Hg2STe (110) (I-42d) (4.4 Å film) was studied in PET-MAD-S 1.6 (machine-learned potential), where its surface energy per unit area equals 0.16 J m⁻².